First-principles data

Compound; Symmetry; Case; experiment; Theory; Remark; Heat of formation [eV per atom]
Li2MgGeO4; C2/m; -; -; r²SCAN; doubtful: it includes the strain energy of another functional's geometry; -2.37
Mo4TaTi; No. 38; -; -; r²SCAN; doubtful: it includes the strain energy of another functional's geometry; -0.12
SnAl2BaO6; No. 121; -; -; SevenNet-0 (machine-learned potential); -; -2.35
IrAgCuIn; Pmmm; -; -; SevenNet-0 (machine-learned potential); -; 0.08
MgHgZn6S8; P3m1; -; -; PET-MAD-S 1.6 (machine-learned potential); -; -0.99
HfSSe; -; 2D slab; -; RPBE; -; -1.43
ReNaO4; No. 141; -; ReNaO4 (I41/a): formation enthalpy -1042 kJ/mol (298.15 K); PBEsol; -; -1.74
TaNbS5; Amm2; -; -; RPBE; doubtful: it includes the strain energy of another functional's geometry; -0.61